At the ωB97X-D3(BJ) level, gaseous GeMe3(tBu) (name: (tert-butyl)trimethylgermane) shows a ZPE correction of 6.324 eV.

According to transition-state theory on r2SCAN+rVV10, the reaction O-H* + Ru(EtCp)2 → O-Ru(EtCp)* + EtCpH (Ru(EtCp)2 = bis(ethylcyclopentadienyl)ruthenium) at a full inhibitor layer of butanethiol (bound by BuSH + OH* → C4H9S* + H2O; 3.0 per nm²) on hydroxylated monoclinic ZrO2(-111), with 4.5 bridging OH per nm² (1.33 nm² cell, gas at 10 Pa) (remark: not checked against measurements; from a constrained structure, not a true saddle; other bonds change too; with estimated vibrations) has a log10(net TOF / s⁻¹) at 150 °C, without competing reactions of -35.2, a log10(net TOF / s⁻¹) at 250 °C, without competing reactions of -28.8 and a log10(net TOF / s⁻¹) at 350 °C, without competing reactions of -24.5.

At the a mean-field microkinetic model on optB88-vdW//rev-vdW-DF2 (worse than guessing on published processes) level, Ru growth on Ru(0001) by thermal ALD, half-cycle A: Ru(CH2CHCHCH2)(CO)3, half-cycle B: CH3OH (doses: 10 Pa for 2 s then 100 Pa for 10 s, with 5 s purges) (remark: this model missed its lab check; the precursor already loosens a ligand as it lands; the model has no sink for the precursor's carbon, so any that stays limits growth; no growth of Ru, with solid C favoured; that may be false, as this functional puts deposition too far uphill) shows a net number of Ru atoms deposited per unit area per cycle at 100 °C of 0.00 atoms/nm², a net number of Ru atoms deposited per unit area per cycle at 200 °C of 0.00 atoms/nm², a net number of Ru atoms deposited per unit area per cycle at 300 °C of 0.00 atoms/nm² and a net number of Ru atoms deposited per unit area per cycle at 400 °C of 0.00 atoms/nm².

At the RPBE//rev-vdW-DF2 level, the reaction Al(Me-amd)* → Al* + Me-amd* on Al/Sc-terminated Al3Sc(111) (Me-amd: N,N'-dimethylacetamidinate) shows an intrinsic activation energy of the surface step, from the adsorbed reactant of 0.81 eV.

According to r2SCAN+rVV10, wurtzite-structure Ga0.75Sc0.25N with 16.7% of its cation sites occupied by In (zero stress, one Ga28Sc12In8N48 special quasirandom structure (SQS)) (remark: not checked against measurements) has an a-axis lattice parameter of 3.324 angstrom and a c-axis lattice constant of 5.288 angstrom.

According to r2SCAN+rVV10, wurtzite GaN with Sc on 12.5% of the cation sites (stress-free, one quasi-random Ga42Sc6N48 cell) has an a-axis lattice parameter of 3.220 angstrom and a c-axis lattice constant of 5.194 angstrom.

At the DFT-LDA level, TiO2 (anatase) (epitaxial (001) film, +1% in-plane biaxial strain, I41/amd symmetry) (remark: not checked against measurements) shows an energy of the strained cell relative to the stress-free cell of 6.4 meV per formula unit and a ½(σ11 + σ22) in the film plane (positive when tensile) of 3.1 GPa.

At the r2SCAN-D4//ωB97X-D3(BJ) level, the gas-phase dissociation VMe3 → VMe2 + CH3 (remark: not checked against measurements) shows a ΔE_diss(0 K) of 2.24 eV.